Calculated properties

B2NiTa in Pnma, orthorhombic by r2SCAN -> highest phonon frequency 776 cm-1, mean phonon frequency 400 cm-1, Debye temperature of the mean phonon frequency 767 K, widest phonon gap 115 cm-1, zero point energy 74.4 meV/atom, isochoric specific heat at 298 K 0.275 J/(g K)